DFT results

[r2SCAN+rVV10] monoclinic CoNa₂O₄Sn in P2/m, Sn-site Pb, sublattice concentration 1/4: total magnetization of the cell = 12 μ_B, largest single-site spin moment (m_max) = 2.637 μ_B
[HSE06 hybrid DFT] Rb2KAs in P63/mmc, (11-20) surface, 14.6 Å film: theoretical E_gap = 0.25 eV
[HSE06 hybrid DFT] rhombohedral La₄O₉Sr₃ in R3, neutral O vacancy defect (site 2 of 3), 32-atom supercell: theoretical largest energy gap near the Fermi level = 2.626 eV, theoretical HOMO-LUMO energy gap ΔE_HL = 0.948 eV
[PET-OMat-S (machine-learned potential)] rhombohedral Al₃Pt₄Sc in R3̄m, neutral Sc vacancy defect, 32-atom cell, chemical potentials of the pure elements: defect formation energy = 3.38 eV
[vdW-DF] orthorhombic AlCsH₂ in Cmcm, (100)-oriented surface, film thickness 5.9 Å (remark: doubtful: it includes the strain energy of another functional's geometry): surface energy σ = 0.39 J m-2
[HSE06 hybrid DFT] CeClTe, (001)-oriented slab, slab thickness of about 8 Å: largest single-site spin moment (m_max) = 0.992 μ_B
[HSE06 hybrid DFT] Hf5VC2N4 in P3m1, neutral C vacancy (next to 3 Hf and 3 V), 48-atom cell (remark: doubtful): total magnetization of the cell = 0.559 μ_B, largest single-site spin moment (m_max) = 1.969 μ_B
[DFT (PBEsol)] tetragonal GaRhSr in P4/nmm: single-crystal elastic constant C33 = 40.99 GPa, single-crystal elastic constant C44 = 23.52 GPa, Voigt-Reuss-Hill Poisson ratio ν_VRH = 0.219, longitudinal wave speed c_L in a polycrystal = 3.576 km/s, aggregate shear-wave velocity V_S = 2.145 km/s, Debye temperature (elastic) = 247.7 K
[HSE06 hybrid DFT] monoclinic HfK₂Li₂Se₄ in C2/m, neutral Li vacancy defect, 27-atom supercell: theoretical largest energy gap near the Fermi level = 1.744 eV, theoretical HOMO-LUMO energy gap ΔE_HL = 0.000 eV
[GW (G0W0@PBEsol)] trigonal ILaTl in P3̄m1, two-dimensional (2D) nanosheet, 1 monolayer: theoretical min. direct gap = 1.899 eV
[WC] monoclinic C₂Ge₂Si₇Sn in Cm: theoretical E_gap = 0.00 eV
[rVV10] In2ZrSe3 in P21/m, sheet, 2 layers: ionization energy = 4.11 eV
[optB88-vdW] FeNiGe4 in Cmmm: mean density of states in a window of roughly ±0.4 eV centred on E_F = 0.369 states/eV per atom, spin polarization around the Fermi energy = 10.57 %, largest single-site spin moment (m_max) = 0.857 μ_B
[r2SCAN meta-GGA] tetragonal Ge₂TaZr₂ in P4/mbm: theoretical density = 9.198 g/cm3, mean nearest-neighbour (NN) spacing = 2.656 angstrom, a-axis lattice constant = 6.967 angstrom, lattice parameter c = 3.784 angstrom, mean interatomic distance between zirconium and its 6 nearest neighbouring atoms = 2.804 angstrom
[WC] orthorhombic PtSi₂Zr₂ in Immm: mean density of states in a window of roughly ±0.4 eV centred on E_F = 0.554 states/eV per atom
[SevenNet-l3i5+D3(BJ) (machine-learned potential)] Lu2Zr2O7 in C2/m: ΔH_f = -3.45 eV atom⁻¹
[r2SCAN meta-GGA] cubic B₂Cu₅Pd₅ in F4̄3m, neutral Cu vacancy defect (14-fold site), 24-atom cell, chemical potentials of the pure elements: defect formation energy = 1.13 eV
[HSE06+D3(BJ)] monoclinic InS₆Sb₃ in P2₁/m, two-dimensional (2D) nanosheet, 2-layer-thick film (remark: doubtful: the cells may differ in a second way, such as a distortion that only some of them made, so their differences needn't come from the stated change): theoretical E_gap = 1.35 eV
[r2SCAN meta-GGA] tetragonal Au₃Ca₂Sr in P4/mmm, (110)-oriented surface, film thickness 12.9 Å: vacuum work function = 2.75 eV
[HSE06 hybrid DFT] monoclinic H₂KO₂P in C2/c, neutral O vacancy defect, 24-atom cell, chemical potentials of the pure elements: defect formation energy = 4.15 eV
[MS-PBEl] hexagonal LaNiSb in P6₃/mmc: mean density of states in a window of roughly ±0.2 eV centred on E_F = 0.493 states/eV per atom
[HSE06 hybrid DFT] orthorhombic ordered Si₀.₅Ge₀.₅ in Amm2, neutral Ge vacancy defect (next to 1 Ge and 3 Si), Ge-rich chemical potentials, 32 atoms per supercell, biaxial ε_∥ = +1.5% in (101̄0) (remark: doubtful: it includes the strain energy of another functional's geometry): defect formation energy = 3.16 eV
[r2SCAN meta-GGA] Zr2TiGeO8 in Cmmm, (010) surface, 10.0 Å film: theoretical min. direct gap = 1.246 eV
[BEEF-vdW] orthorhombic Ba₂IrO₃ in Immm, (100)-oriented surface, film thickness 7.7 Å: vacuum work function = 3.35 eV
[AM05] orthorhombic LiN₄NbSc₂ in Fmm2, neutral antisite Sc on the Li sublattice, 32-atom cell, chemical potentials of the pure elements (remark: doubtful: it includes the strain energy of another functional's geometry): defect formation energy = -2.97 eV
[r2SCAN meta-GGA] Ti2TaNbRu2Al10 in I4/mmm: theoretical E_gap = 0.00 eV
[DFT (PBEsol)] monoclinic Cr₂Nb₂Ti₂V in C2/m: mean density of states in a window of roughly ±0.4 eV centred on E_F = 1.339 states/eV per atom, maximum zone-centre phonon frequency ω_max of the modelled cell = 289.5 cm-1, alloy formation enthalpy from the C2/m parent compounds Ti₃Nb₂Cr₂ and V₃Nb₂Cr₂ = 23.69 meV/atom
[DFT (PBEsol)] triclinic HgPb₃Sn₂Te₆ in P1̄: mean density of states in a window of roughly ±0.4 eV centred on E_F = 0.300 states/eV per atom
[HSE06 hybrid DFT] ScZr4N5 in I4/m, (110) surface, 15.2 Å film (remark: doubtful: it includes the strain energy of another functional's geometry): surface energy σ = 2.32 J m-2
[optB88-vdW] monoclinic MoSe₃Te₅W₃ in Cm, W-site Ta (site 2 of 3), sublattice concentration 1/6 (remark: doubtful): total magnetization of the cell = 0.001 μ_B, largest single-site spin moment (m_max) = 0.000 μ_B
[HSE06+D3(BJ)] monoclinic S₈Sn₂TaZr in P2/m, neutral Sn self-interstitial, 24-atom cell, chemical potentials of the pure elements (remark: doubtful: it includes the strain energy of another functional's geometry): defect formation energy = 0.82 eV
[DFT (PBEsol)] tetragonal Mo₂TaVW₄ in P4̄m2: mean density of states in a window of roughly ±0.4 eV centred on E_F = 0.453 states/eV per atom